Calculated properties

V4Ru8Ga3Si (space group Pmmm, No. 47), -1% uniaxial deformation along [010] by r2SCAN → longest distance from Si to its first shell of neighbours 2.563 Å, mean transverse strain 0.302 %
coesite (silica), -1.6% (010) biaxial strain by HSE06 → longest distance from Si to its first shell of neighbours 1.621 Å, strain normal to the (010) plane 0.739 %